DFT results

Calculations on the initial uptake of MoO2Cl2 after the inhibitor acetylacetone (enol) (100 Pa; a full layer wherever it stays) on TiN(111) with a full O layer on the sites of the next N layer and one third of the O terminated by H, versus amorphous HfO2 (6.7 OH/nm²) (precursor pressure at the surface 10 Pa) with transition-state theory on optB88-vdW//r2SCAN+rVV10 (no better than guessing on published processes) (remark: r2SCAN+rVV10 missed its lab check on sticking probabilities; first steps on ideal surfaces, not a film's selectivity; one patch of a glass that a learned potential made; the limits are for a further step that takes 1 s or no time; this approach missed its lab check on selectivity; uptake on HfO2 is rough; uptake on oxidised TiN is rough) yield a lower-bound log₁₀ uptake-rate ratio, oxidised TiN/HfO2, at 250 °C of 6.2 and an upper limit of lg(R_TiN,ox/R_HfO2) at T = 250 °C of 7.4.